Calculated properties

compound  symmetry  system  method  remark  result
V_O + 2 H near the a-ZrO2/a-Al2O3 interface  -  distance from interface 1 into the amorphous Al2O3: 0.1 Å  TASK  one site in one model; shallow levels aren't counted; the passivant doesn't stay bonded at the defect; the defect moves or rebonds away from this site; its depth differs with its charge  q(E_F = E_VBM), a-ZrO2 4 e; equilibrium defect charge in the n-type limit, E_F = E_C of amorphous ZrO2 0.00 e
wurtzite Al0.67Sc0.33N(0001) capacitor with short-circuited Mo(110) electrodes  -  8 cation planes thick, ordered alloy with zigzag chains of the rarer cation, bcc Mo strained to fit the film, abrupt single-domain model, with 1/3 N removed for each outermost cation at its top interface, polarized toward the top interface  RPBE on r2SCAN+rVV10 geometries  not checked against measurements  electric field across the film thickness (negative when opposing the polarisation) -0.2 MV/cm
dissociation of adsorbed CH2CCH2 into adsorbed CH2CCH and H on Pt(111)  -  -  rev-vdW-DF2  -  C–H distance in the transition state, breaking bond 1.51 Å; ν‡ (magnitude of the imaginary frequency, fixed slab) 839 cm^-1; Bader charge on the adsorbate in the transition state (net) -0.01 e; zero-point energy correction to the forward activation energy -0.15 eV
wurtzite AlN  -  complex formed by a Zn substitutional on Al and a Zn substitutional on Al, charge -1, spin 1/2, about Cs symmetry, nucleus: Zn with 4 N at 1.97 to 2.10 Å, part of the defect, 2.1 Å from the atom with the most spin  DD-PBE0 on HSE06 geometries  the isotropic part lacks core polarization  ⁶⁷Zn isotropic hyperfine interaction A_iso -38.8 MHz; Zn-67 anisotropic HFCC A_dip (A∥ = A_iso + 2A_dip) 7.58 MHz
clean InP(110) surface  -  reaction Zn(C2H5)2(g) → ZnC2H5* + C2H5* (dissociative adsorption; ZnC2H5 goes to the P atom and C2H5 to the In atom) at two top atoms that face each other across a trough (bare In and bare P), calculated in a cell of 1.47 square nanometers  r2SCAN+rVV10  its k-points omit Γ, so the gap may be too wide  energy of the slab's highest occupied state with respect to vacuum prior to reaction -5.61 eV; slab ε_LUMO referenced to the vacuum level (before reaction) -3.66 eV
TeZn  F-43m  Sn substitutional on Te, q = -2, defect density 1×10²⁰ cm⁻³, without phonon-carrier scattering  r2SCAN + T-matrix and Boltzmann transport  this method missed its lab check on dopants that give free carriers; the defect's scattering is probably a little low; the change in the bonds probably reaches beyond the atoms calculated  thermal conductivity (lattice part, 200 K) 19.8 W/mK; thermal conductivity (lattice part, 400 K) 10.3 W/mK; thermal conductivity (lattice part, 600 K) 6.68 W/mK
clean TiC(100) surface  -  ordered monolayer of the amine C8H19N (R-NH2 → RNH2*, R = octyl), coverage 3.57 molecules nm⁻², 1 per surface cell  optB88-vdW on rev-vdW-DF2 geometries  this kind of calculation missed its lab check; such changes were mostly too negative; noisy by about 0.05 eV  work function difference (coated minus uncoated) -1.98 eV
a-In–Ga–Zn–O with cation ratio In:Ga:Zn = 4:1:1  -  In atom (neighbours O at 2.07, 2.14, 2.14, 2.17 and 2.26 Å; nearest metal In at 3.25 Å; 2.89 Å from the defect) at interstitial H (charge +1; as a hydroxyl; nearest metals Ga at 2.7 Å, In at 2.7 Å, In at 2.8 Å, In at 2.9 Å and In at 3.0 Å)  LAK ΔSCF on r2SCAN geometries  not checked against measurements; a learned potential made the glass; includes a lasting rearrangement of the glass; without the cell's charged background, about 0.2 eV higher per unit of positive charge  In 3d core-level shift (CLS) from the mean In binding energy in the pristine film 0.63 eV
the aqueous cleavage of the Si-N bond of SiF3-N(SiH3)2 (a cluster model of silicon nitride) by acid hydrolysis with H3O⁺  -  1 further explicit water, etchant at 1 mol/L, associative path  ωB97M-V/SMD//B3LYP-D4  this method missed its lab check; with so few waters the separated reactants lie too high, so the etchant seems too reactive  electronic energy ΔE of the prereaction complex referenced to the free reactants -14.3 kJ mol⁻¹; relative electronic energy of TS1 (Si–O bond forming, separated reactants = 0) 19.1 kJ mol⁻¹; electronic energy change from the separated reactants to the first intermediate (adduct) 7.2 kJ mol⁻¹; TS2 electronic energy (H transfer, vs. free reactants) 24.7 kJ mol⁻¹; electronic energy of the second intermediate (adduct) relative to the isolated reactants -23.9 kJ mol⁻¹; electronic energy of TS3 (Si–N bond cleavage and H transfer) relative to separated reactants -2.2 kJ mol⁻¹
reaction Ni(CH2CHCH2)Cp(g) + 77/10 O2(g) → Ni(s) + 37/5 CO2(g) + 3/5 CO(g) + 5 H2(g)  -  -  CCSD(T) with measured sublimation enthalpies  -  heat of reaction at 298 K (ΔH) -32.70 eV
aqueous cleavage of the Si-O bond of Si-OH at a corner of the cage Si4O6, whose other corners bear H (a cluster model of SiO2) by HF2⁻  -  3 additional explicit H₂O, etchant at 1 mol L⁻¹, associative reaction path  LC-ωPBE-D3(BJ)/SMD//B3LYP-D4  this method missed its lab check  ΔG‡ at 25 °C (maximum rise in G from the reactants or any prior minimum) 37.4 kJ mol⁻¹; log10 k (Eyring, per bond, k in s⁻¹, 25 °C, 1 M etchant) 6.2
α-Al2O3  -  complex formed by a C substitutional on Al and a Ca substitutional on Al, charge -1, spin 1/2, about C1 symmetry, nucleus: O with 1 C at 1.34 Å, 2 Al at 1.89 to 2.10 Å and 1 Ca at 2.11 Å, 1.34 Å from the atom with the most spin  DFT-HSE06  -  atomic p spin population ρ_p (PAW sphere) 0.046 electrons
thermal ALD of PtSi on Si-terminated PtSi(011) (axes b < a < c) from PtF6, then Si2H6  -  doses: 10 Pa for 2 s then 100 Pa for 10 s, with 5 s purges  a mean-field microkinetic model on RPBE//rev-vdW-DF2 (worse than guessing on published processes)  this model missed its lab check; some by-products' volatility is assumed; saturation is unsure, as dense layers rebuild the surface; a dose's limit may be the assumed depth at some temperatures; near this end, the deposit may be partly another silicide or the metal  lowest deposition temperature within the ALD window, scanned from 50 to 400 °C 350 °C
cubic AsB  F-43m  C interstitial defect, ground-state configuration along the migration path  DFT-PBEsol  not checked against measurements  lowest eigenvalue of the elastic dipole tensor in charge state 0 (positive for lattice expansion) -2.3 eV; P_2 (q = 0), elastic dipole tensor eigenvalue with P_1 ≤ P_2 ≤ P_3 (positive for expansion) 8.5 eV; maximum eigenvalue of the elastic dipole tensor P_ij for q = 0 (positive = expansive) 25.1 eV
bulk ZnTe (F-43m) in which 3.12% of the tellurium sites are occupied by iodine (impurity density 5.6×10²⁰ cm⁻³)  -  dopants: neutral and periodic, lattice: undoped r2SCAN+rVV10, site symmetry: -43m  DFT-r2SCAN  not checked against measurements  average distance from I to its nearest neighbors 2.843 Å; shift of I away from its nominal lattice site 0.00 Å; mean NN distance d_NN of the replaced atom (undoped host) 2.633 Å
rutile O2Ti  -  complex formed by an Al substitutional on Ti and a H interstitial defect, charge +1, spin 1/2, about C1 symmetry, nucleus: H with 1 O at 0.98 Å, part of the defect, 2.89 Å from the atom with the most spin  DFT-HSE06  -  ¹H HFC A_xx (principal value of smallest magnitude) -2.42 MHz; median-magnitude eigenvalue of A(¹H) -2.48 MHz; ¹H HFC A_zz (principal value of largest magnitude) 5.61 MHz
ordered Hf0.5Zr0.5O2  Pc  Y substitutional on Zr, polar orthorhombic phase, Hf and Zr in alternate (001) planes, charge 0, spin 1/2, about C1 symmetry, nucleus: Hf with 7 O at 2.09 to 2.24 Å, 2.11 Å from the atom with the most spin  PBEsol on HSE06 geometries  a lower, rearranged state exists  Voronoi spin population of the atom -0.008 electrons
the reaction CH3OH* → CH2OH* + H* on Ru(10-15) precovered with 2.4 Me-amd per nm²  -  1.69 nm² cell, Me-amd: N,N'-dimethylacetamidinate  r2SCAN+rVV10//rev-vdW-DF2  not checked against measurements  surface reaction energy ΔE, each adsorbate in its own cell -0.29 eV
the aqueous cleavage of the Si-C bond of Si(OH)2F-CH2SiH3 (a cluster model of SiC or SiCO) by NH2O⁻  -  3 further explicit waters, etchant at 1 mol/L, associative path  PBE0-D3(BJ)/SMD//B3LYP-D4  this method missed its lab check; the change with temperature is unreliable; B3LYP-D4 and ωB97M-V disagree, so the saddle may be misplaced  log10 k (Eyring, per bond, k in s⁻¹, 80 °C, 1 M etchant) -8.9
reduced-density amorphous InGaZnO4 (ρ = 4.75 g cm⁻³)  -  Ga atom (neighbours O at 1.81, 1.84, 1.90 and 1.91 Å; nearest metal Ga at 2.80 Å; 4.74 Å from the defect) at an O vacancy with one H 4.1 Å away (charge 0; as H on metal; the missing O was bonded to 1 In and 2 Ga; the metals nearest to the vacant site are In at 1.7 Å, Ga at 2.3 Å, Zn at 2.3 Å, Zn at 3.8 Å and Ga at 3.8 Å)  LAK on r2SCAN geometries  not checked against measurements; a learned potential made the glass; the isotropic part lacks core polarization; this form is never the stable one in HSE06  Ga-69 isotropic HFCC 90.0 MHz; principal ⁶⁹Ga hyperfine coupling constant of smallest magnitude 85.0 MHz; principal ⁶⁹Ga HFCC (middle in magnitude) 86.0 MHz; ⁶⁹Ga hyperfine principal value (largest in magnitude) 98.0 MHz
zinc-blende CdTe  F-43m  Te antisite on the Cd site, charge +2, atom: Cd with 4 Te at 2.81 to 2.94 Å, 4.7 Å from the defect  DFT-r2SCAN  -  ground-state Bader charge of Cd 0.59 e; change in Cd Bader charge relative to the perfect crystal -0.01 e
non-crystalline Ga-Zn oxide of metal composition Ga:Zn = 1:2  -  Ga atom (neighbours O at 1.82, 1.82 and 1.88 Å; H at 1.58 Å; nearest metal Zn at 3.07 Å; 1.58 Å from the defect) at an O vacancy holding one H (charge 0; as H on metal; the missing O was bonded to 2 Ga and 1 Zn; nearest metals Ga at 1.7 Å, Ga at 2.0 Å, Zn at 2.1 Å, Zn at 2.5 Å and Zn at 3.4 Å)  DFT-r2SCAN  not checked against measurements; a learned potential made the glass; this method's Ga and In couplings were 30 to 70% too small in two measured radicals; the isotropic part lacks core polarization; this form is never the stable one in HSE06  Ga-69 isotropic HFCC 294 MHz; principal ⁶⁹Ga hyperfine coupling constant of smallest magnitude 279 MHz; principal ⁶⁹Ga HFCC (middle in magnitude) 280 MHz; ⁶⁹Ga hyperfine principal value (largest in magnitude) 325 MHz
bare Si0.5Ge0.5(100) in the p(2×2) buckled-dimer reconstruction  -  Cl atom (bonded to Si, and to Si of the surface) of intact adsorbed SiMe3Cl, coverage = 0.82/nm2  HSE06 ΔSCF on r2SCAN+rVV10 geometries  not checked against measurements; one random arrangement of the alloy; at best metastable, as a reacted form is lower  Cl 2p3/2 binding energy minus that of Cl bonded to Si in gaseous SiMe3Cl -0.12 eV
the transition state of the gas-phase silylation Ir(acac)(cod) + SiHCl3 → Ir(SiCl3)(cod) + Hacac  -  singlet path, step 2 of 2; Hacac: acetylacetone (enol), acac: acetylacetonate, cod: 1,5-cyclooctadiene  ωB97X-D3(BJ)  -  magnitude of ν_imag 86 cm^-1; iridium–hydrogen interatomic distance for the additional bond joining the reactants 1.54 Å; Ir–H Mayer BO (additional inter-reactant bond) 0.85; Hirshfeld fragment charge (first reactant) 0.15 e
gas-phase silyl-transfer TS leading from the reactants SiH2I2 and SiHCl3 to the products SiHI2SiCl3 and H2  -  singlet reaction channel  ωB97X-D3(BJ)  -  Si-H distance (shorter breaking bond) 1.68 Å; Si-H Mayer bond order (shorter breaking bond) 0.43; Si-H distance (longer breaking bond) 1.96 Å; Si-H Mayer bond order (longer breaking bond) 0.18; length of the forming Si–Si bond 2.56 Å; MBO(Si–Si) for the bond being formed 0.65
diamond-cubic Ge  Fd-3m  C on Ge's site next to interstitial O, at the measured lattice, charge 0, Cs symmetry, local vibrational mode: the highest of 5, an asymmetric Ge-O-Ge stretch  DFT-r2SCAN  -  fraction of the mode's kinetic energy localized on the defect's O atom 0.91; fractional contribution to the mode kinetic energy from a Ge neighbour 1.76 Å away from the O of the defect 0.05; fractional contribution to the mode kinetic energy from a Ge neighbour 1.79 Å away from the O of the defect 0.03; vibration angle of the defect's O atom from a ⟨111⟩ direction 4 deg
non-crystalline Ga-Zn oxide of metal composition Ga:Zn = 1:5  -  Zn atom (bonded to 4 O; 3.09 Å from the defect) at an O vacancy holding one H (charge -1; as H on metal; the missing O was bonded to 4 Zn; nearest metals Zn at 1.6 Å, Zn at 1.8 Å, Zn at 2.1 Å, Zn at 2.3 Å and Zn at 3.1 Å)  HSE06 on r2SCAN geometries  such values missed their lab check; a learned potential made the glass; it may ionize in a larger cell; metals trap two of the electrons, and in HSE06 such forms are almost never as stable as charge +1  ⁶⁷Zn quadrupolar coupling constant C_Q -20.4 MHz
MgO  Fm-3m  complex formed by a Na substitutional on Mg and a Ti substitutional on Mg, charge -1, spin 1, about C2v symmetry, nucleus: Ti with 6 O at 2.13 to 2.20 Å, part of the defect and with the most spin  PBEsol on HSE06 geometries  transition-metal guests' couplings missed their lab check; much of the isotropic part may be the PAW potential's error; the orbital term is left out, and may be large  isotropic hyperfine parameter a for ⁴⁷Ti 29.9 MHz
InAlP2 (P-4m2) with 3.12% of the P sites occupied by S (6.8×10²⁰ cm⁻³)  -  ordered alloy, neutral dopants in a periodic supercell, undoped r2SCAN lattice parameters, without SOC  DFT-r2SCAN  the same calculation in HSE06 missed its lab check  theoretical doped-minus-undoped band gap difference using the host-like band edges 0.010 eV
α-cristobalite SiO2(101) with 4.9 single silanols per nm²  -  reaction O-H* + Ni(EtCp)2 → O-Ni(EtCp)* + EtCpH (first ligand exchange), 1.63 nm² cell  transition-state theory on rev-vdW-DF2//r2SCAN+rVV10  r2SCAN+rVV10 missed its lab check on barriers; a higher saddle may lie on the way; the products lie above the transition state  common logarithm of the rate constant in s⁻¹ for the adsorbed reactant to cross the barrier at 100 °C 1.1; common logarithm of the rate constant in s⁻¹ for the adsorbed reactant to cross the barrier at 200 °C 3.4; common logarithm of the rate constant in s⁻¹ for the adsorbed reactant to cross the barrier at 300 °C 4.9; common logarithm of the rate constant in s⁻¹ for the adsorbed reactant to cross the barrier at 400 °C 6.0
a-In–Ga–Zn–O with cation ratio In:Ga:Zn = 2:3:1  -  O atom (bonded to 1 In and 2 Ga; 3.02 Å from the defect) at interstitial H (charge +1; as a hydroxyl; nearest metals Zn at 2.5 Å, Ga at 2.6 Å, In at 2.6 Å, In at 2.7 Å and In at 2.7 Å)  HSE06 on r2SCAN geometries  such values missed their lab check; a learned potential made the glass  ¹⁷O C_Q 6.17 MHz
amorphous In-Ga-Zn oxide (In:Ga:Zn = 3:2:1)  -  O atom (bonded to 2 In and 2 Ga; 3.27 Å from the defect) at an O vacancy holding one H (charge +1; as H on metal; the missing O was bonded to 1 In, 1 Ga and 1 Zn; nearest metals Ga at 1.7 Å, In at 2.0 Å, Zn at 3.2 Å, Ga at 3.2 Å and In at 3.7 Å)  DFT-r2SCAN  not checked against measurements; a learned potential made the glass; includes a lasting rearrangement of the glass; without the cell's charged background, about 0.2 eV higher per unit of positive charge; with the core hole its sign may differ  O 1s binding energy shift in the initial-state approximation, relative to the O mean in the pristine film 0.48 eV; O 1s binding energy shift in the initial-state approximation, relative to the same atom without the defect 0.17 eV